Calculated properties

1. BaHfN2 (space group #129): DFT (r2SCAN) ΔHf -1.57 eV per atom
2. BaScSn (space group #129): DFT (r2SCAN) ΔHf -0.70 eV per atom
3. CuGa (space group P4/mmm): DFT (r2SCAN) ΔHf 0.00 eV per atom
4. BaPTe3 (space group #14): r²SCAN+rVV10 ΔHf -0.86 eV per atom